DFT results

crystal	system	functional	remark	result
3C-SiC (space group F-43m) doped with 3.0×10²¹ cm⁻³ Ga occupying 6.25% of the C sites	periodically repeated neutral dopants, lattice constants fixed at the undoped r2SCAN values, no SOC	TASK on r2SCAN geometries	not checked against measurements; its carriers are neither clearly free nor bound; the valence band edge is ill-defined	calculated mean energy of the lowest majority-spin impurity band in the gap (above the valence band edge) 0.72 eV; calculated bottom of the lowest majority-spin impurity band in the gap (above the valence band edge) 0.50 eV; calculated top of the lowest majority-spin impurity band in the gap (above the valence band edge) 1.46 eV; occupancy f of the lowest majority-spin impurity band (IB) in the gap 98 %; share on Ga of the lowest majority-spin impurity band in the gap 33 %; share on Ga's neighbors of the lowest majority-spin impurity band in the gap 27 %
Ga-doped 3C-SiC (F-43m, 7.6×10²⁰ cm⁻³, 1.56% of C sites substituted)	periodically repeated neutral dopants, lattice constants fixed at the undoped r2SCAN values, no SOC	TASK on r2SCAN geometries	not checked against measurements	calculated mean energy of the lowest majority-spin impurity band in the gap (above the valence band edge) 0.75 eV; calculated bottom of the lowest majority-spin impurity band in the gap (above the valence band edge) 0.58 eV; calculated top of the lowest majority-spin impurity band in the gap (above the valence band edge) 1.21 eV; occupancy f of the lowest majority-spin impurity band (IB) in the gap 100 %; share on Ga of the lowest majority-spin impurity band in the gap 31 %; share on Ga's neighbors of the lowest majority-spin impurity band in the gap 25 %
monoclinic β-Ga2O3 (C2/m) with 4.17% of the Ga atoms replaced by Ce (1.6×10²¹ cm⁻³)	ordered array of neutral impurities, 6 nearest-neighbor O, pure host's r2SCAN lattice, local symmetry Cs, spin-orbit coupling neglected	HSE06 on r2SCAN geometries	not checked against measurements	calculated mean energy of the lowest majority-spin impurity band in the gap (above the valence band edge) 0.11 eV; calculated bottom of the lowest majority-spin impurity band in the gap (above the valence band edge) 0.04 eV; calculated top of the lowest majority-spin impurity band in the gap (above the valence band edge) 0.13 eV; occupancy f of the lowest majority-spin impurity band (IB) in the gap 100 %; share on Ce of the lowest majority-spin impurity band in the gap 7.0 %; share on Ce's neighbors of the lowest majority-spin impurity band in the gap 52 %
heavily doped β-Ga2O3 (C2/m) in which Mo occupies 1.67% of the Ga positions (N_Mo = 6.3×10²⁰ cm⁻³)	ordered array of neutral impurities, 6 nearest-neighbor O, pure host's r2SCAN lattice, spin-orbit coupling neglected	DFT (r2SCAN)	not checked against measurements	calculated mean energy of the lowest majority-spin impurity band in the gap (above the valence band edge) 2.27 eV; calculated bottom of the lowest majority-spin impurity band in the gap (above the valence band edge) 2.27 eV; calculated top of the lowest majority-spin impurity band in the gap (above the valence band edge) 2.27 eV; occupancy f of the lowest majority-spin impurity band (IB) in the gap 100 %; share on Mo of the lowest majority-spin impurity band in the gap 82 %; share on Mo's neighbors of the lowest majority-spin impurity band in the gap 9 %
hexagonal SiC (4H, P6₃mc) with 3.0×10²¹ Bi atoms/cm³ occupying 6.25% of the C positions	dopants: neutral and periodic, site: hexagonal, neighbors: 4 Si, lattice: undoped r2SCAN, site symmetry: 3m, SOC: off	TASK on r2SCAN geometries	not checked against measurements; another form is close in energy, and other methods may prefer it; the valence band edge is ill-defined	calculated mean energy of the lowest majority-spin impurity band in the gap (above the valence band edge) 0.33 eV; calculated bottom of the lowest majority-spin impurity band in the gap (above the valence band edge) -0.04 eV; calculated top of the lowest majority-spin impurity band in the gap (above the valence band edge) 0.86 eV; occupancy f of the lowest majority-spin impurity band (IB) in the gap 100 %; share on Bi of the lowest majority-spin impurity band in the gap 31 %; share on Bi's neighbors of the lowest majority-spin impurity band in the gap 17 %
bulk GaN (P63mc) in which germanium occupies 6.25% of the nitrogen positions (impurity density 2.7×10²¹ cm⁻³)	periodically repeated neutral dopants, lattice constants fixed at the undoped r2SCAN values, no SOC	HSE06 on r2SCAN geometries	not checked against measurements; the valence band edge is ill-defined	calculated mean energy of the lowest majority-spin impurity band in the gap (above the valence band edge) 0.20 eV; calculated bottom of the lowest majority-spin impurity band in the gap (above the valence band edge) -0.08 eV; calculated top of the lowest majority-spin impurity band in the gap (above the valence band edge) 0.75 eV; occupancy f of the lowest majority-spin impurity band (IB) in the gap 100 %; share on Ge of the lowest majority-spin impurity band in the gap 31 %; share on Ge's neighbors of the lowest majority-spin impurity band in the gap 33 %
3C-SiC (space group F-43m) doped with 1.5×10²¹ cm⁻³ Ga occupying 3.12% of the C sites	periodically repeated neutral dopants, lattice constants fixed at the undoped r2SCAN values, no SOC	DFT (r2SCAN)	not checked against measurements; the valence band edge is ill-defined	calculated mean energy of the lowest majority-spin impurity band in the gap (above the valence band edge) 0.55 eV; calculated bottom of the lowest majority-spin impurity band in the gap (above the valence band edge) 0.36 eV; calculated top of the lowest majority-spin impurity band in the gap (above the valence band edge) 1.04 eV; occupancy f of the lowest majority-spin impurity band (IB) in the gap 100 %; share on Ga of the lowest majority-spin impurity band in the gap 31 %; share on Ga's neighbors of the lowest majority-spin impurity band in the gap 26 %
InP (F-43m) with C on 3.7% of the In sites (7.3×10²⁰ cm⁻³)	periodic array of neutral dopants, at the undoped r2SCAN+rVV10 lattice, site symmetry 3m, no spin-orbit coupling	TASK on r2SCAN geometries	not checked against measurements; another form is close in energy, and other methods may prefer it	calculated mean energy of the lowest majority-spin impurity band in the gap (above the valence band edge) 0.38 eV; calculated bottom of the lowest majority-spin impurity band in the gap (above the valence band edge) 0.24 eV; calculated top of the lowest majority-spin impurity band in the gap (above the valence band edge) 0.47 eV; occupancy f of the lowest majority-spin impurity band (IB) in the gap 100 %; share on C of the lowest majority-spin impurity band in the gap 27 %; share on C's neighbors of the lowest majority-spin impurity band in the gap 23 %